First-principles data

(110)-oriented Rb2ZnO2 surface in Ibam, orthorhombic / r²SCAN+rVV10 (remark: may be polar) / surface energy per unit area: 0.98 J/m^2
Y4MgI in P-6m2, hexagonal / DFT (r2SCAN) / heat of formation: -0.26 eV/atom
YTi17Ir18 in P4/mmm / DFT (r2SCAN) / heat of formation: -0.92 eV/atom
Cu2CdO4 in Fddd / DFT (r2SCAN) / bulk modulus B: 72 GPa
V2O5·3H2O in C2 / r²SCAN+rVV10 / bulk modulus B: 35 GPa
SrY4Si3O13 in P21/m, monoclinic / DFT (r2SCAN) / bulk modulus B: 120 GPa
(10-1)-oriented Li4BaSrCaSi2N6 surface in P1, triclinic / DFT (r2SCAN) (remark: may be polar) / surface energy per unit area: 0.88 J/m^2
Ta2NbAu2 in I4/mmm, tetragonal / DFT (r2SCAN) / bulk modulus B: 203 GPa
(310)-oriented ordered Ga0.25Al0.75Sb surface in P-43m, cubic / r²SCAN+rVV10 / surface energy per unit area: 0.84 J/m^2
(331)-oriented Ni2TaAl surface in Fm-3m, cubic, no spin / DFT (r2SCAN) / surface energy per unit area: 2.34 J/m^2
orthorhombic BiSbSe3 in Pnma / r²SCAN+D4 / volume per atom: 28.3 Å^3/atom
RbCd2AlTe4 in I-42m, (101) surface / r²SCAN+rVV10 (remark: perhaps lowered by a distortion) / surface energy per unit area: 0.29 J/m^2
(0001)-oriented Ti4Ta2Ge3C4 surface in P-6m2, hexagonal / DFT (r2SCAN) / vacuum work function: 5.56 eV
MgBeTe2 in Pca21, orthorhombic / r²SCAN+rVV10 / bulk modulus B: 48 GPa
NaGe3P3 in P4/m / r²SCAN+rVV10 / heat of formation: -0.13 eV/atom
ordered CaTe0.2Se0.8 in R-3m, rhombohedral / r²SCAN+rVV10 / net spin moment: 0.00 μ_B/atom